ScGe2GaSe5 (P3m1)
functional: rVV10
volume: 23.8 Å³ per atom